Computed values

* SnC$_{6}$Si in Amm2: PET-OMAD-S (machine-learned potential) (remark: without LO-TO splitting) highest zone-center phonon frequency 1542 cm-1
* Ga4C3 in R-3m: PBEsol bulk modulus 147 GPa
* ZnMnO$_{3}$ in Cmcm: HSE06 largest spin moment on one atom 2.705 μB
* HAlSeO$_{5}$ in C2/c: PBEsol+D3(BJ) (remark: doubtful: it includes the strain energy of another functional's geometry) formation energy -1.38 eV/atom
* MnHfSb$_{2}$ in P$\bar{3}$m1: r2SCAN+SOC density of states within about 0.2 eV of the Fermi level 0.380 states/eV per atom, largest spin moment on one atom 4.016 μB, largest orbital moment on one atom, in size 0.023 μB
* In$_{2}$Al$_{4}$N$_{3}$As$_{3}$ in P3m1: PBEsol formation energy -0.29 eV/atom
* FeRh$_{5}$Ni$_{2}$ in I4/mmm: PET-OMat-S (machine-learned potential) formation energy 0.00 eV/atom
* Pt6SiSb in P4/mmm: HSE06 calculated band gap 0.00 eV
* Nb$_{2}$CSe$_{2}$ in R$\bar{3}$m, +2% biaxial strain in the (0001) plane: r2SCAN+D3(BJ) lattice constant a 3.387 Å, lattice constant c 26.71 Å, density 6.679 g/cm³, mean distance to the nearest neighbour 2.410 Å, shortest distance from Se to its first shell of neighbours 2.627 Å, longest distance from Se to its first shell of neighbours 2.627 Å
* Mg$_{2}$CdZnO$_{4}$ in P3m1, +2.4% biaxial strain in the (0001) plane, other dimensions held: HSE06 calculated band gap 2.24 eV
* LiZnCl$_{3}$ in Cmc2$_{1}$: PET-OMat-S (machine-learned potential) (remark: doubtful: it includes the strain energy of another functional's geometry) formation energy -1.57 eV/atom
* C$_{5}$H$_{12}$O$_{4}$ in I$\bar{4}$: HSE06+BSE binding energy of the lowest direct exciton 1.390 eV, energy of the lowest bright exciton 5.567 eV, refractive index at 589 nm with excitons 1.628
* BaSrCuAsO in Cm: PBEsol bulk modulus 56 GPa
* Au$_{2}$In$_{2}$Sn in P3m1: HLE17 density of states within about 0.2 eV of the Fermi level 0.409 states/eV per atom
* indium monobismuthide (InBi) in P4/nmm, +2.4% biaxial strain in the (110) plane, other dimensions held: r2SCAN (remark: doubtful) energy relative to the unstrained cell 7.056 meV/atom
* BaOCl in C2/m: PBEsol volume 36.9 Å³/atom